MACE-MPA-0 (machine-learned potential) predicts that half-Heusler LiInSn [F-43m] has a shear modulus (VRH average) of 9.10 GPa, an E$_{VRH}$ of 24.83 GPa, an elastic modulus C$_{11}$ of 39.19 GPa, an elastic modulus C$_{12}$ of 26.29 GPa, an elastic modulus C$_{44}$ of 11.45 GPa and a Poisson's ratio from the Hill-averaged bulk and shear moduli of 0.365. GGA-PBEsol gives hexagonal Sc$_6$RuS$_2$ [P$\bar{6}$2m] a formation energy from the elements of -0.93 eV/atom. HSE gives W3Ir2Ni [P4/mmm] a formation energy from the elements of -0.12 eV/atom. r2SCAN+D3(BJ) predicts that InSH [Pm] (-2% uniaxial strain along [001]) has a m$_e$* of 0.34 m₀. GGA-PBEsol gives monoclinic Pd$_4$Ag$_5$ [C2/m] (-0.75% (001) biaxial strain) an electronic density of states near the Fermi level (within about 0.2 eV) of 0.350 states/eV per atom, a strain-induced change in total energy of 1.083 meV/atom and a mean in-plane stress (negative in compression) of -1.486 GPa. HSE predicts that trigonal ZrW$_2$S$_4$Se$_2$ [P$\bar{3}$m1] has a calculated band-gap energy of 0.00 eV. SevenNet-l3i5 (machine-learned potential) gives Sc2NO [R-3m] (remark: without LO-TO splitting) a top zone-centre optical mode of 476 cm⁻¹. GGA-PBEsol gives alpha-SrSiO3 [C2/c] (+1.2% uniaxial strain along [010]) a m$_e$* of 0.45 m₀. HSE gives rhombohedral Nb$_2$NiAl$_3$ [R$\bar{3}$m] a calculated band-gap energy of 0.00 eV. r2SCAN+rVV10 predicts that Mo4Se3Te5 [Cm] has a volume per atom of 24.0 Å³ per atom. HSE06+D3 predicts that monoclinic ordered Al$_{0.5}$In$_{0.25}$Ga$_{0.25}$Se$_{0.5}$S$_{0.5}$ [Cm] (ordering with Cm symmetry, 67% of pairs unlike) has a configurational energy relative to the ordered Cm structure containing 0% unlike pairs of -8.122 meV/atom. r²SCAN gives monoclinic CaSc$_2$TiP$_4$ [P2/m] an average Sc-site bond length (6 nearest neighbors) of 2.673 angstrom. GGA-PBEsol gives orthorhombic MgIrSn$_2$ [Cmcm] (-1.5% axial strain in the [001] direction) a volume per atom of 20.1 Å³ per atom. PET-OMat-S (machine-learned potential) predicts that La2RhPdB2N2 [P-4m2] has a shear modulus (VRH average) of 61.85 GPa, an E$_{VRH}$ of 162.8 GPa, an elastic modulus C$_{11}$ of 191.5 GPa, an elastic modulus C$_{12}$ of 124.3 GPa, an elastic modulus C$_{13}$ of 114.9 GPa and an elastic modulus C$_{33}$ of 246.4 GPa. HSE gives a sheet of ordered SnSe$_{0.5}$Te$_{0.5}$ (strained +2.4% along both in-plane axes) an E$_{vac}$ − E$_{VBM}$ of 4.60 eV. LDA+U gives hexagonal RbCoO$_2$ [P6$_3$/mmc] a Debye characteristic temperature from elastic data of 558.1 K. r²SCAN gives GaSb (-0.8% (001) biaxial strain) a lowest optical phonon frequency at Γ (imaginary shown as negative) of 226.1 cm⁻¹. PBEsol+DMFT gives rhombohedral LaFeO$_3$ (+1% axial strain in the [11$\bar{2}$0] direction) a largest persistent d-electron local moment in the paramagnet of 4.644 Bohr magnetons and a maximum equal-time d-shell moment of 4.676 Bohr magnetons. r²SCAN predicts that orthorhombic CaSnBi$_2$O$_8$ [Imm2] has a theoretical density of 7.063 g/cm3, an average nearest-neighbour interatomic distance of 2.085 angstrom, a lattice parameter along the a axis of 6.989 angstrom, a cell length b of 7.048 angstrom and a unit-cell edge length c of 13.45 angstrom. r²SCAN predicts that monoclinic ordered In$_{0.8}$Al$_{0.2}$P$_{0.6}$Sb$_{0.2}$As$_{0.2}$ [Cm] (ordering with P1 symmetry, 67% of pairs unlike) has a volume per atom of 26.8 Å³ per atom. mBJ gives Mg3P2O8 [Cmce] a calculated band-gap energy of 7.39 eV. PBE+U gives K2Ta4V2O13 [C2/m] a lattice parameter along the a axis of 16.11 angstrom, a cell length b of 3.997 angstrom, a unit-cell edge length c of 9.594 angstrom and an angle between the a and c axes of the conventional cell of 100.2 °. rMS-RPBEl gives Mg3GaSn4 [Pmmm] (+1% biaxial strain in the (001) plane) an electronic density of states near the Fermi level (within about 0.2 eV) of 0.437 states/eV per atom. r²SCAN predicts that orthorhombic Pt$_6$GeSi$_2$ [Cmcm] has a formation energy from the elements of -0.66 eV/atom. MVS predicts that monoclinic Ga$_6$PAs$_5$ [C2] (under uniaxial strain of +3% in the [100] direction, other dimensions fixed) (remark: doubtful) has a m$_e$* of 0.19 m₀. HSE12s gives orthorhombic W$_2$Co$_3$PtNi$_2$ [Pmm2] (at the lattice parameters of Fe$_2$Co$_3$PtNi$_2$) an electronic density of states near the Fermi level (within about 0.2 eV) of 0.488 states/eV per atom. r2SCAN+rVV10 predicts that orthorhombic GaAl$_5$SbAs$_5$ [Pmm2] (shear strain of +4.5% between the [100] and [010] directions) has a reciprocal of the direction-averaged inverse hole effective mass of 0.260 m₀. HSE predicts that VPt [P4/mmm] has a Debye characteristic temperature from elastic data of 453.5 K. SevenNet-l3i5 (machine-learned potential) predicts that trigonal In$_5$AlP$_4$As$_2$ [P3m1] has a shear modulus (VRH average) of 31.10 GPa, an E$_{VRH}$ of 79.46 GPa, an elastic modulus C$_{11}$ of 106.3 GPa, an elastic modulus C$_{12}$ of 38.31 GPa, an elastic modulus C$_{13}$ of 34.15 GPa and an elastic modulus C$_{33}$ of 110.1 GPa. HSEsol gives Ba2CoZnO2S2 [P3m1] (+3.6% biaxial strain in the (0001) plane, other dimensions held) a total magnetic moment per atom of 0.38 μB per atom. r²SCAN gives La2YMn4Sn4 [Immm] (at 6 GPa) (remark: not the ground state) a longest Y bond length in the first coordination shell of 3.167 angstrom and a (V − V$_0$)/V$_0$ of -7.726 %. PET-OMat-S (machine-learned potential) gives V5Ag7 [C2/m] a shear modulus (VRH average) of 30.15 GPa, an E$_{VRH}$ of 81.96 GPa, a Poisson's ratio from the Hill-averaged bulk and shear moduli of 0.359, a longitudinal sound velocity v$_l$ (polycrystalline) of 4.003 km/s, a polycrystalline shear wave velocity of 1.876 km/s and a Debye characteristic temperature from elastic data of 247.9 K.